First-principles data

r2SCAN predicts that Mn2Pt8Si3 in I4/mmm has a volumetric mass density of 14.71 g/cm^3, a decomposition energy ΔEd (compound minus competing phases) of 13 meV per atom, a cohesive energy of 5.82 eV/atom and a DOS(EF) of 0.23 per eV per atom. r2SCAN+U predicts that B2F2FeO3 in Cm has a volumetric mass density of 3.41 g/cm^3 and a decomposition energy ΔEd (compound minus competing phases) of 16 meV per atom. r2SCAN+rVV10 predicts that Ba2SrI6 in P-62m has a volumetric mass density of 5.21 g/cm^3, a decomposition energy ΔEd (compound minus competing phases) of -2 meV per atom and a cohesive energy of 3.73 eV/atom. r2SCAN gives AsMgRb in P4/nmm a volumetric mass density of 3.56 g/cm^3, a decomposition energy ΔEd (compound minus competing phases) of -116 meV per atom and a cohesive energy of 2.60 eV/atom. r2SCAN+rVV10 predicts that CrNaTe2 in P-3m1 has a volumetric mass density of 5.30 g/cm^3, a decomposition energy ΔEd (compound minus competing phases) of -52 meV per atom and a cohesive energy of 3.23 eV/atom. r2SCAN predicts that Ca3La2Si10 in R-3m has a volumetric mass density of 3.27 g/cm^3, a cohesive energy of 4.53 eV/atom and a DOS(EF) of 0.306 per eV per atom. r2SCAN predicts that Cu3LiSi in P4/nmm has a volumetric mass density of 6.49 g/cm^3, a decomposition energy ΔEd (compound minus competing phases) of 27 meV per atom, a cohesive energy of 3.74 eV/atom and a DOS(EF) of 0.26 per eV per atom. r2SCAN gives CdGeYb in P-62m a volumetric mass density of 8.91 g/cm^3, a decomposition energy ΔEd (compound minus competing phases) of -44 meV per atom, a cohesive energy of 2.93 eV/atom and a DOS(EF) of 0.15 per eV per atom. PBE gives ClKO4 in F-43m a volumetric mass density of 2.04 g/cm^3, a decomposition energy ΔEd (compound minus competing phases) of 71 meV per atom and a cohesive energy of 3.06 eV/atom. Experiment gives ClKO4 (F-43m) a density of 2.177 g/cm³ (cubic, 613 K, X-ray density, X-ray powder diffraction). r2SCAN predicts that AlInMnS4 in I-4 has a volumetric mass density of 3.32 g/cm^3, a decomposition energy ΔEd (compound minus competing phases) of 23 meV per atom and a cohesive energy of 4.04 eV/atom. r2SCAN+rVV10 gives TlMgCl3 in Pnma a volumetric mass density of 4.62 g/cm^3, a decomposition energy ΔEd (compound minus competing phases) of 11 meV per atom and a cohesive energy of 3.46 eV/atom. r2SCAN+rVV10 predicts that As4Ba2PdZn3 in P-4m2 (no spin) has a volumetric mass density of 6.51 g/cm^3, a cohesive energy of 3.40 eV/atom and a DOS(EF) of 0.365 per eV per atom. r2SCAN+rVV10 predicts that AsTeU in P4/nmm has a volumetric mass density of 9.46 g/cm^3, a decomposition energy ΔEd (compound minus competing phases) of 9 meV per atom, a cohesive energy of 4.84 eV/atom and a DOS(EF) of 0.77 per eV per atom. As measured, AsTeU (UGeTe type, I4/mmm) has a density of 9.836 g/cm³ (X-ray diffraction). r2SCAN predicts that CuMgPdSc in P4/nmm has a volumetric mass density of 5.98 g/cm^3, a decomposition energy ΔEd (compound minus competing phases) of 34 meV per atom, a cohesive energy of 3.93 eV/atom and a DOS(EF) of 0.49 per eV per atom. r2SCAN gives GeHfLi4N4 in P21/m a volumetric mass density of 5.54 g/cm^3 and a cohesive energy of 4.47 eV/atom. r2SCAN+U predicts that CrMoO6V in Cmmm has a volumetric mass density of 5.27 g/cm^3 and a decomposition energy ΔEd (compound minus competing phases) of 12 meV per atom. r2SCAN predicts that LiN in Immm has a volumetric mass density of 1.95 g/cm^3, a decomposition energy ΔEd (compound minus competing phases) of -42 meV per atom, a cohesive energy of 3.57 eV/atom and a DOS(EF) of 0.18 per eV per atom. vdW-DF3-opt2 predicts that CdCl2-type Br2Cd has a volumetric mass density of 5.24 g/cm^3. When it is measured, the density is 5192 kg/m³ (298 K). r2SCAN gives NbFe4Si2 in P42/mnm a volumetric mass density of 6.93 g/cm^3, a decomposition energy ΔEd (compound minus competing phases) of 111 meV per atom, a cohesive energy of 5.16 eV/atom and a DOS(EF) of 0.70 per eV per atom. r2SCAN predicts that CuF4Sr in Cmc21 has a volumetric mass density of 4.61 g/cm^3, a decomposition energy ΔEd (compound minus competing phases) of 42 meV per atom and a cohesive energy of 4.55 eV/atom. PBE gives Nb3IrB3 in Cmcm a volumetric mass density of 9.97 g/cm^3, a decomposition energy ΔEd (compound minus competing phases) of 36 meV per atom, a cohesive energy of 7.45 eV/atom and a DOS(EF) of 0.31 per eV per atom. r2SCAN+rVV10 predicts that BaCu2S2 in C2/m has a volumetric mass density of 4.33 g/cm^3, a decomposition energy ΔEd (compound minus competing phases) of 70 meV per atom and a cohesive energy of 4.40 eV/atom. PBE gives Fe2Ge2Sc in Pbcm a volumetric mass density of 6.98 g/cm^3, a decomposition energy ΔEd (compound minus competing phases) of -34 meV per atom and a cohesive energy of 4.74 eV/atom. r2SCAN gives BaIn2Ge6 in P2/m a volumetric mass density of 5.63 g/cm^3, a decomposition energy ΔEd (compound minus competing phases) of 80 meV per atom, a cohesive energy of 3.51 eV/atom and a DOS(EF) of 0.11 per eV per atom.